DFT results

Crystal; Space group; Case; Theory; Result
ordered SiSe₁.₅S₀.₅; C2; -; GGA-PBE; formation energy from the elements -0.5 eV per atom
In2PSb; R-3m; (11-20) surface, 8.0 Å film; GGA-PBE; E_surf 0.5 J m-2
In₃PAs₂; Imm2; (100) surface plane, film thickness 6.4 Å; GGA-PBEsol; valence band maximum below the vacuum level 5.0 eV
ordered Sn₀.₅Ge₀.₅S₀.₅Se₀.₅; Pmc2₁; (110) surface plane, film thickness 11.7 Å; PET-OMat-S (machine-learned potential); E_surf 0.1 J m-2